According to r2SCAN, trigonal Au2Zn3 in P-3m1 has a permittivity at 633 nm (ε1) of -6.7 and a permittivity at 633 nm (ε2) of 19.
At the r2SCAN level, monoclinic TiPd4Pt in C2/m shows a permittivity at 633 nm (ε1) of -6.7 and a permittivity at 633 nm (ε2) of 37.
At the r2SCAN level, rhombohedral Pd3Au2In2 in R-3m shows a permittivity at 633 nm (ε1) of -7.8 and a permittivity at 633 nm (ε2) of 9.3.
At the r2SCAN level, orthorhombic La2Cu5Au5 in Pmmm shows a permittivity at 633 nm (ε1) of -3.9 and a permittivity at 633 nm (ε2) of 8.9.
According to r2SCAN, tetragonal NbRu2Cu in P4/mmm has a permittivity at 633 nm (ε1) of 10 and a permittivity at 633 nm (ε2) of 41.
According to r2SCAN+rVV10, tetragonal SnBi in I-4m2 has a permittivity at 633 nm (ε1) of -32 and a permittivity at 633 nm (ε2) of 15.
According to r2SCAN, tetragonal Y2Pd in I4/mmm has a permittivity at 633 nm (ε1) of -4.6 and a permittivity at 633 nm (ε2) of 15.
According to r2SCAN, tetragonal CaCr2As2 in I4/mmm has a permittivity at 633 nm (ε1) of 4.6 and a permittivity at 633 nm (ε2) of 9.7.
At the r2SCAN level, monoclinic Ni3Pt2Zn4 in C2/m shows a permittivity at 633 nm (ε1) of -9.4 and a permittivity at 633 nm (ε2) of 18.
According to r2SCAN, tetragonal Ti2RhAl in I4/mmm has a permittivity at 633 nm (ε1) of 2.1 and a permittivity at 633 nm (ε2) of 19.
According to r2SCAN, VRuAg2 in P4/nmm has a permittivity at 633 nm (ε1) of -6.1 and a permittivity at 633 nm (ε2) of 24.
At the r2SCAN level, rhombohedral AuTiS2 in R-3m shows a permittivity at 633 nm (ε1) of 4.6 and a permittivity at 633 nm (ε2) of 7.9.
At the r2SCAN level, rhombohedral Y8ZnSe4S3 in R-3m shows a permittivity at 633 nm (ε1) of -3.5 and a permittivity at 633 nm (ε2) of 7.0.
At the r2SCAN level, hexagonal Ta4ZnGeC2 in P-6m2 shows a permittivity at 633 nm (ε1) of 0.98 and a permittivity at 633 nm (ε2) of 17.
At the r2SCAN level, orthorhombic BaSrCu2As4 in Amm2 shows a permittivity at 633 nm (ε1) of 2.3 and a permittivity at 633 nm (ε2) of 7.4.
According to r2SCAN, orthorhombic Cu5Au6As in Immm has a permittivity at 633 nm (ε1) of -12 and a permittivity at 633 nm (ε2) of 16.
At the r2SCAN level, tetragonal HoPt2Si2 in P4/nmm shows a permittivity at 633 nm (ε1) of -2.3 and a permittivity at 633 nm (ε2) of 11.
At the r2SCAN level, trigonal Mg2Zn6Ga in P-3m1 shows a permittivity at 633 nm (ε1) of -34 and a permittivity at 633 nm (ε2) of 42.
According to r2SCAN, rhombohedral Ag6Zn2Al3 in R-3m has a permittivity at 633 nm (ε1) of -26 and a permittivity at 633 nm (ε2) of 18.
At the r2SCAN level, tetragonal BaPt2Sb2 in P4/nmm shows a permittivity at 633 nm (ε1) of -3.3 and a permittivity at 633 nm (ε2) of 13.
At the r2SCAN level, hexagonal BaSi2 in P6/mmm shows a permittivity at 633 nm (ε1) of -4.0 and a permittivity at 633 nm (ε2) of 4.8.
According to r2SCAN, Sr4Au2In5 in P2/m has a permittivity at 633 nm (ε1) of -8.8 and a permittivity at 633 nm (ε2) of 11.
At the r2SCAN+rVV10 level, tetragonal BaSrZn2Bi4 in I4mm shows a permittivity at 633 nm (ε1) of 11 and a permittivity at 633 nm (ε2) of 9.1.
At the r2SCAN level, monoclinic VMo4 in C2/m shows a permittivity at 633 nm (ε1) of -0.42 and a permittivity at 633 nm (ε2) of 28.